Calculated properties

Crystal; Symmetry; System; Functional; Result; observed
2H-SiGe; -; +1.2% shear strain between [11-20] and [0001]; HSE; "calculated direct gap Eg,dir 1.060 eV; total energy per atom referenced to zero strain 0.489 meV per atom; shear stress component 0.611 GPa"; -
PbCd2Te3; Cc; -; HSE; calculated direct gap Eg,dir 2.152 eV; -
SrTaNO2; Ima2; -; sX-LDA; calculated direct gap Eg,dir 1.369 eV; SrTaNO2 (perovskite, I4/mcm): band gap = 2.2 eV
trigonal Bi2Sn2STe4; P-3m1, #164; -; HSE; "calculated direct gap Eg,dir 0.667 eV; directional harmonic mean hole mass ⟨1/mh*⟩⁻¹ 0.142 m_0"; -
trigonal Ca2SrAs2; P-3m1, #164; on the lattice of SrCa2P2; WC; calculated direct gap Eg,dir 1.787 eV; -
orthorhombic TiZrGe2O8; Immm, #71; at 2.5 GPa; HSE; calculated direct gap Eg,dir 3.184 eV; -
In5P4Sb; I-4m2; -3% biaxial strain in the (001) plane; HSE; calculated direct gap Eg,dir 0.705 eV; -
rhombohedral Ba2PBr; R-3m, #166; on the lattice of Ba2PCl; GGA-PBEsol; calculated direct gap Eg,dir 0.918 eV; -
orthorhombic Cs2H2FBr3; Fmm2, #42; -; optB88-vdW; calculated direct gap Eg,dir 4.176 eV; -
rhombohedral SnCdLi2Br6; R3, #146; +1.5% biaxial strain in the (10-10) plane; r²SCAN; calculated direct gap Eg,dir 2.993 eV; -
monoclinic AlCdCuS3; Cm, #8; -; HSE; calculated direct gap Eg,dir 1.971 eV; -
Rb4KH5; R-3m; -3% biaxial strain in the (0001) plane, other dimensions held; HSE; calculated direct gap Eg,dir 3.969 eV; -
MgCd4Se5; R3m; -1.2% biaxial strain in the (0001) plane; HSE; "calculated direct gap Eg,dir 1.721 eV; total energy per atom referenced to zero strain 2.278 meV per atom; direction-averaged in-plane stress σip (positive for tension) -1.076 GPa"; -
InAuI2; C2/m; -; B1WC; calculated direct gap Eg,dir 1.859 eV; -
Li3PS4; P-43m; -; HSE; calculated direct gap Eg,dir 4.392 eV; -
SnGeO4; P-421m; -; HLE17; calculated direct gap Eg,dir 1.439 eV; -
tetragonal SrCs2F4; I4/mmm, #139; -0.5% biaxial strain in the (001) plane; GGA-PBEsol; calculated direct gap Eg,dir 5.807 eV; -
orthorhombic CdMg3O4; Pmmm, #47; -; HSE; calculated direct gap Eg,dir 4.374 eV; -
orthorhombic AgRbCsSb; Ama2, #40; +3% biaxial strain in the (001) plane; GGA-PBEsol; calculated direct gap Eg,dir 1.113 eV; -
hexagonal InScSe2; P63/mmc, #194; -1% biaxial strain in the (0001) plane; evGW@r²SCAN; calculated direct gap Eg,dir 2.549 eV; -
SrInGaSnO6; R3; -; r²SCAN+D3(BJ)-ATM; calculated direct gap Eg,dir 2.560 eV; -
orthorhombic Mg2SiO4; Cmc21, #36; at 20 GPa; HSE; calculated direct gap Eg,dir 7.813 eV; Mg2SiO4 (forsterite, Pnma) at ambient pressure: band gap = 8.7 eV (300 K, normal-incidence specular reflectance)
hexagonal ZnO; P63/m, #176; -; evGW0@PBEsol; calculated direct gap Eg,dir 2.966 eV; ZnO (wurtzite, P63mc): band gap = 3.37 eV
monoclinic CaGe3S4; Pm, #6; +2.4% biaxial strain in the (010) plane; HSE; calculated direct gap Eg,dir 1.179 eV; -
MoN2; P63/mmc; at 15 GPa; HSE; calculated direct gap Eg,dir 1.753 eV; -
orthorhombic SnGe2Si2; Imm2, #44; -; HSE; calculated direct gap Eg,dir 0.542 eV; -
orthorhombic Al6As5Sb; C222, #21; -; HSE; calculated direct gap Eg,dir 1.841 eV; -
rhombohedral Al3In4P6As; R3m, #160; -; HSE12; "calculated direct gap Eg,dir 2.206 eV; directional harmonic mean hole mass ⟨1/mh*⟩⁻¹ 0.303 m_0"; -
InGa3P3As; R3m; -1.5% biaxial strain in the (0001) plane; evGW@r²SCAN; calculated direct gap Eg,dir 1.417 eV; -
TiSi2C3; P3m1; -0.5% biaxial strain in the (10-10) plane; RS-DDH; calculated direct gap Eg,dir 1.827 eV; -
tetragonal SnGa2MgN4; I-42m, #121; -; GW (G₀W₀@r²SCAN); calculated direct gap Eg,dir 2.506 eV; -
rhombohedral AgScSeTe; R-3m, #166; -; HSE; calculated direct gap Eg,dir 2.119 eV; -